one-shot HSE06 on r²SCAN+rVV10 orbitals and geometries predicts that a vacuum-separated Hf0.5Zr0.5O2 (100) slab containing 6 cation layers and constructed from the monoclinic structure (space group P21/c) (interleaved Hf and Zr planes, both faces modified with 1 NH-for-O replacement(s) each per 27 Å² cell) (remark: not checked against measurements; sensitive to the arrangement of H; the k-mesh can miss a band edge) has an electron affinity measured from the bulk EC to the mean of the two surface vacuum levels of 1.63 eV.

r²SCAN+rVV10 gives a free-standing (100) slab of antipolar orthorhombic (Pbca) HfO2 with 6 cation layers (indexed with a = 10.0 Å, b = 5.2 Å, c = 5.0 Å, clean slab biaxially strained by +3%) (remark: not checked against measurements; it may have no barrier to the lower form; only metastable; the k-mesh can miss a band edge) an electron affinity measured from the bulk EC to the mean of the two surface vacuum levels of 3.40 eV.

one-shot HSE06 on r²SCAN+rVV10 orbitals and geometries predicts that a t-ZrO2 (112) slab in vacuum (P42/nmc, 8 cation layers) (indexed with a = 3.6 Å, b = 3.6 Å, c = 5.2 Å, clean slab biaxially strained by +1.5%) (remark: not checked against measurements; it may have no barrier to the lower form; only metastable; the k-mesh can miss a band edge) has an electron affinity measured from the bulk EC to the mean of the two surface vacuum levels of 2.06 eV.